First-principles data

We ran rev-vdW-DF2 on the reaction Ir(C2H4)2(Cp)* → Ir(C2H4)(Cp)* + C2H4* on Ir(100) and found that its iridium-carbon distance in the activated complex (bond being broken) is 4.07 Å, its imaginary frequency of the transition state (magnitude, rigid slab) is 100 cm⁻¹, its q_ads(TS), net Bader charge is 0.03 e and its ΔE_ZPE‡ for the forward reaction is -0.09 eV.